With optB88-vdW, we obtain for a Nb₈Au(100) slab [I4/mmm] (d_slab = 14.5 Å) a work function φ of 4.03 eV.
Calculations on an Y₂RhAl₄Ge₂(100) slab [I4/mmm] (d_slab = 6.2 Å) with PBEsol yield a work function φ of 4.11 eV.
Calculations on a (110) film of Nb₈Pt (about 14 Å thick, with tantalum in place of the outermost niobium) with PBEsol yield a work function φ of 4.83 eV.
With LDA, we obtain for a MoNi₃(101̄0) slab [P6₃/mmc] (d_slab = 8.7 Å) a work function φ of 4.69 eV.
Calculations on the (110) surface of Sc5Ag4Al [P4/mmm] (4.8 Å film) with HSE06 yield a work function φ of 3.70 eV.
With r²SCAN, we obtain for Si substituting for Ga (next to 1 In, 1 S and 2 Se) in a sheet of InGa3Se3S (1 in 12) (remark: doubtful) a work function φ of 3.88 eV.
Calculations on an YPd₂ZnGa₂(112̄0) slab [P3̄m1] (d_slab = 8.5 Å) with mBEEF yield a work function φ of 4.37 eV.
Calculations on a NiAu₄Ag(110) slab [P4/mmm] (d_slab = 8.1 Å) with HSE06 yield a work function φ of 4.83 eV.
With WC, we obtain for a SrY₄In₅(110) slab [P4/mmm] (d_slab = 5.3 Å) a work function φ of 2.89 eV.
With r²SCAN, we obtain for a Pt₅Al(100) slab [C2/m] (d_slab = 11.5 Å) a work function φ of 5.36 eV.
With PBEsol, we obtain for a (10-10) film of Sr₆RhSb₂ (thickness ≈ 8 Å, indices referred to the ordered cell) a work function φ of 2.62 eV.
With r²SCAN, we obtain for a (100) film of HfVGa (about 9 Å thick (on the ordered crystal's own axes), with In for the outermost Ga) a work function φ of 4.15 eV.
Calculations on a VPdAu(110) slab [I4mm] (d_slab = 9.7 Å) with HSEsol yield a work function φ of 4.68 eV.
With HSE06, we obtain for a Pt₅Zn₂Al(100) slab [Pbam] (d_slab = 13.5 Å) a work function φ of 4.92 eV.
Calculations on In(Hg) in a sheet of HgPF₆Br (25% In-doped) with r²SCAN (remark: doubtful) yield a work function φ of 7.53 eV.
With r²SCAN, we obtain for the (100) surface of UIr2Si2 [P4/nmm] (4.1 Å film) (remark: not the ground state; doubtful) a work function φ of 3.46 eV.